First-principles data

Compound  Space group  System  Theory  Average DOS within approximately ±0.2 eV of the Fermi level [states/eV per atom]  DOS spin polarization near E$_{F}$ [%]  Maximum local spin moment [Bohr magnetons]
AsFe$_{3}$  #194  (10$\bar{1}$0) slab, 8.7 Å thin film  HSE03  0.311  -24.73  3.073